Calculated properties

At the r2SCAN+U level, orthorhombic CaTiO₃ [Pnma] shows a magnetization M of 0.00 Bohr magnetons per atom.
At the r2SCAN+rVV10 level, hexagonal CsNbSe₂ [P-6m2] shows a magnetization M of 0.00 Bohr magnetons per atom.
According to r²SCAN, tetragonal Fe₂PtAl₂ [I4/mmm] (remark: the magnetic order is undecided) has a magnetization M of 0.93 Bohr magnetons per atom.
According to r2SCAN+rVV10, K2In(HF2)Se2 [C2221] has a magnetization M of 0.00 Bohr magnetons per atom.
According to r²SCAN, orthorhombic Sc₃HfP₄ [Cmmm] has a magnetization M of 0.00 Bohr magnetons per atom.
According to r²SCAN, monoclinic CuTiRuO₆ [Pc] (remark: the magnetic order is undecided) has a magnetization M of 0.11 Bohr magnetons per atom.
At the r2SCAN+rVV10 level, tetragonal CdAl₂SnAs₄ [I-42m] shows a magnetization M of 0.00 Bohr magnetons per atom.
At the r2SCAN+rVV10 level, monoclinic VTe₂ [C2/m] (remark: the magnetic order is undecided) shows a magnetization M of 0.50 Bohr magnetons per atom.
According to r²SCAN, orthorhombic KLu₂CuS₄ [Cmcm] has a magnetization M of 0.00 Bohr magnetons per atom.
According to r2SCAN+rVV10, rhombohedral Na₃(OH)Te [R3m] has a magnetization M of 0.00 Bohr magnetons per atom.
At the r2SCAN+rVV10 level, rhombohedral SrThBi₂ [R-3m] shows a magnetization M of 0.00 Bohr magnetons per atom.
According to r2SCAN+rVV10, orthorhombic SbAsS₃ [Pnma] has a magnetization M of 0.00 Bohr magnetons per atom.
According to HSE06, monoclinic AgMg₆GaSe₈ [Cm] has a magnetization M of 0.00 Bohr magnetons per atom.
According to r²SCAN, orthorhombic TiInB [Cmcm] has a magnetization M of 0.00 Bohr magnetons per atom.
According to r²SCAN, RbK3PO3N [P213] has a magnetization M of 0.00 Bohr magnetons per atom.
According to HSE06, Pb5Ta4O15 [P-3m1] has a magnetization M of 0.00 Bohr magnetons per atom.
According to r²SCAN, rhombohedral CaHf₃₁C₁₆N₁₆ [R3m] has a magnetization M of 0.00 Bohr magnetons per atom.
At the r2SCAN+rVV10 level, tetragonal Na₂ZnSiTe₄ [I-42m] shows a magnetization M of 0.00 Bohr magnetons per atom.
According to r²SCAN, monoclinic TlNbO₄ [C2/c] has a magnetization M of 0.00 Bohr magnetons per atom.
According to r²SCAN, HfTi2O [Cmmm] has a magnetization M of 0.00 Bohr magnetons per atom.
According to HSE06, monoclinic La₂Mo₃O₁₂ [C2/c] has a magnetization M of 0.00 Bohr magnetons per atom.
At the r²SCAN level, orthorhombic NaScTiO₄ [Pnma] shows a magnetization M of 0.00 Bohr magnetons per atom.
According to r²SCAN, orthorhombic BaCu₁₀MnSb₄S₁₃ [Fmm2] (remark: the magnetic order is undecided) has a magnetization M of 0.17 Bohr magnetons per atom.
According to r²SCAN, Mg8Ni7RuRh8In8 [I-4m2] has a magnetization M of 0.00 Bohr magnetons per atom.
At the r²SCAN level, tetragonal Y₅Ni₂Sn [I4/mcm] shows a magnetization M of 0.04 Bohr magnetons per atom.
According to r²SCAN, orthorhombic CuAg₅ [Cmmm] has a magnetization M of 0.00 Bohr magnetons per atom.
At the r2SCAN+rVV10 level, Ba3In2Te4 [P-3m1] shows a magnetization M of 0.00 Bohr magnetons per atom.
At the r²SCAN level, trigonal Na₂Si(PO₄)₂ [P-3] shows a magnetization M of 0.00 Bohr magnetons per atom.
At the r²SCAN level, LaY12Zr2MoO24 [R-3] shows a magnetization M of 0.07 Bohr magnetons per atom.
At the r²SCAN level, rhombohedral Mg₂TiGeO₆ [R3] shows a magnetization M of 0.00 Bohr magnetons per atom.
At the r²SCAN level, brianite (Na₂CaMg(PO₄)₂) shows a magnetization M of 0.00 Bohr magnetons per atom.
According to r²SCAN, Lu4Sc2Hf4C8Bi [P2/m] has a magnetization M of 0.00 Bohr magnetons per atom.